r2SCAN-D4//ωB97X-D3(BJ) gives gaseous Mo(MeCp)⁻ (septet, anion of: (methylcyclopentadienyl)molybdenum) (remark: the quintet is spin-contaminated, so the true gap may differ much) a spin-state splitting E_el(quintet) − E_el(septet) of 0.68 eV.
PBE0-D3(BJ)//ωB97X-D3(BJ) gives gaseous MoBr⁻ (septet, anion of: molybdenum monobromide) (remark: the quintet is spin-contaminated, so the true gap may differ much) a spin-state splitting E_el(quintet) − E_el(septet) of 0.46 eV.